Calculated properties

According to GGA-PBEsol, TiRhPtAu in #47 has a compression modulus of 238 GPa.
At the GGA-PBEsol level, ordered Ge0.25Si0.75 in #164 shows a compression modulus of 88 GPa.
According to HSE, Sn8PbSi in #82 has a compression modulus of 45 GPa.
According to GGA-PBEsol, Sc2SnSe2S2 in #8 has a compression modulus of 51 GPa.
According to PET-OMat-S (machine-learned potential), Ti5Ag3 in #115 has a compression modulus of 113 GPa.
At the GGA-PBEsol level, TaGeSb in #129 shows a compression modulus of 141 GPa.
According to PET-OMat-S (machine-learned potential), Ta5Pd in #123 has a compression modulus of 189 GPa.
At the GGA-PBEsol level, ordered Ba0.5Sr0.25Ca0.25 in #65 shows a compression modulus of 11 GPa.
At the GGA-PBEsol level, BaBe2P2 in #164 shows a compression modulus of 73 GPa.
At the CAM-B3LYP level, AcAgOTe in #129 shows a compression modulus of 60 GPa.
According to PET-OMat-S (machine-learned potential), BeAl2Se4 in #82 has a compression modulus of 45 GPa.
According to DFT-LDA, Sr2CaTe3 in P-3m1 has a compression modulus of 41 GPa.
At the r2SCAN+D3(BJ) level, InGa3Te4I4 in #1 shows a compression modulus of 14 GPa.
According to GGA-PBEsol, Sr2Pd in #139 has a compression modulus of 25 GPa.
According to GGA-PBEsol, ordered Cd0.8Mg0.2Te in #119 has a compression modulus of 40 GPa.
According to MACE-MPA-0 (machine-learned potential), Sn2MnTe4 in #12 has a compression modulus of 30 GPa.
According to GGA-PBEsol, W4TiC5 in #38 has a compression modulus of 360 GPa.
According to GGA-PBEsol, CsLaSeTe in R3m has a compression modulus of 30 GPa.
At the GGA-PBEsol level, Ta2NbW3C4 in #6 shows a compression modulus of 322 GPa.
According to GGA-PBEsol, CaLa2SiN in #123 has a compression modulus of 76 GPa.
According to PET-OMat-S (machine-learned potential), Mn4ZnAl in #65 has a compression modulus of 189 GPa.
According to GGA-PBEsol, ScZrNi2 in #225 has a compression modulus of 135 GPa.
At the GGA-PBEsol level, MgCu6In in #187 shows a compression modulus of 122 GPa.
At the MACE-MPA-0 (machine-learned potential) level, Mn2FeIn in #123 (remark: doubtful: it relaxed to a cell whose proportions differ from the given one's by over 8%) shows a compression modulus of 107 GPa.